Simulation summary

We ran r²SCAN with HSE06 band edges on an Au substitutional on Ga in zinc-blende gallium arsenide (remark: such peaks were too low in GaN) and found that its peak emission energy E_em for hole capture at charge -2 (if radiative) is 0.79 eV.

When HfO2 (Pca2₁) doped with Zr at 50% of the cation sublattice (zero external stress, one special quasi-random Hf16Zr16O64 cell, domain-wall-free switching with interchange of the spacer and polar layers) is calculated with DFT-r2SCAN (remark: not checked against measurements), the end-point energy difference of the switching path (final minus initial) at fixed dopant arrangement is 0.1 meV per formula unit and the half of the polarisation reversal 2P_s along the c-axis is 52.0 μC/cm2.

We ran r²SCAN-D4//ωB97X-D3(BJ) on In(O2CH)(g) + e⁻ → In(g) + O2CH⁻(g) (remark: not checked against measurements) and found that its E_th (thermochemical, 0 K) is 1.04 eV.

We ran LAK ΔSCF on r²SCAN geometries on a Zn atom (neighbours O at 1.93, 1.95, 1.97 and 1.98 Å; nearest metal In at 3.13 Å) in amorphous In-Zn mixed oxide with a molar In-to-Zn ratio of 2:1 (non-defective cell, melt-quench realization 2) (remark: not checked against measurements; a learned potential made the glass) and found that its Zn 2p chemical shift in binding energy, referenced to the average of all Zn sites in the defect-free film is -0.50 eV.

We ran ωB97M-V//r²SCAN+rVV10 on H adatom on clean β-Si3N4(10-10) (adsorbate density 0.76 nm^-2) (remark: not checked against measurements) and found that its adsorption energy E_ads (negative = exothermic) is -3.25 eV and its ΔE_ads relative to ½ H2(g) is -0.90 eV.

We ran rev-vdW-DF2//r²SCAN+rVV10 on the reaction Ru(tmm)(CO)3 → Ru(tmm)(CO)2* + CO (Ru(tmm)(CO)3 = tricarbonyl(trimethylenemethane)ruthenium) on wurtzite CoO(0001) with 5.7 bridging OH per nm² (a model of cobalt's native oxide) (1.40 nm² cell) (remark: not checked against measurements; this method nearly closes the oxide's gap) and found that its energy of the adsorbed products relative to the separated reactants is 0.35 eV, its ΔE_rxn (separated reactants → separated products) is 0.76 eV and its product desorption energy is 0.41 eV.

We ran HSE06 on r²SCAN geometries on a Ga atom (bonded to 4 O; to 5 O without the defect; 2.25 Å from the defect) at an O vacancy (charge 0; the missing O was bonded to 2 In and 1 Ga; nearest metals In at 1.6 Å, In at 1.8 Å, Ga at 2.2 Å, Ga at 3.6 Å and Ga at 3.7 Å) in amorphous In-Ga mixed oxide with a molar In-to-Ga ratio of 1:1 (remark: such values missed their lab check; a learned potential made the glass) and found that its ⁷¹Ga quadrupole coupling C_Q (eQV_zz/h) is -16.8 MHz.

When an O atom (neighbours Ga at 1.86 Å (which has 4 O), Ga at 1.90 Å (4 O), Zn at 2.03 Å (4 O), Zn at 2.27 Å (4 O)) in low-density amorphous InGaZnO4 (5.24 g/cm³) (non-defective cell, melt-quench realization 7) is calculated with r²SCAN ΔSCF (remark: not checked against measurements; a learned potential made the glass), the O 1s chemical shift in binding energy, referenced to the average of all O sites in the defect-free film is 0.62 eV.